Calculated properties

Pd3AgAu (C2/m); r²SCAN; partial DOS of Pd 4d states at EF per eV and Pd atom 1.28; partial DOS of Ag 4d states at EF per eV and Ag atom 0.077; partial DOS of Au 5d states at EF per eV and Au atom 0.26
CuAu-ordered InGaSb2 (P-4m2); r2SCAN+rVV10; V/N 31.5 Å³/atom
Hf2SiP3 (P-4m2); r²SCAN; real relative permittivity (n² − k²) at 633 nm 11; imaginary part of the dielectric function at 633 nm 15
K3PuNb2O9 (P-3m1); r2SCAN shifted to the HSE06 gap; theoretical excess of the optical onset over the energy gap 0.62 eV; direct-transition absorption onset at α = 10 × 10⁴ cm⁻¹ 3.97 eV; α_dir(589 nm) 0.00 per μm; theoretical maximum power conversion efficiency of a 0.5 μm thick solar cell from direct absorption 3.4 %
RbNa2RhH6 (P-3m1); r²SCAN; formation energy relative to the convex hull 41 meV/atom; E_coh per atom 2.60 eV/atom; ρ_calc 2.35 g/cm³
MgPt5Ge (P4/mmm); r²SCAN; resistivity × MFP, worst axis 12.0 ×10⁻¹⁶ Ω m²
Mg5NbRh6 (Cmmm); r²SCAN; shear modulus μ 71.9 GPa; E 185 GPa; transverse contraction ratio 0.28; ρ_calc 7.72 g/cm³; incompressibility K 142 GPa; universal anisotropy factor AU 0.07
CaPd (Cmcm); r²SCAN; Pd 4d orbital occupancy per atom 9.7; centre of gravity of the occupied Pd 4d states with respect to the Fermi energy -2.50 eV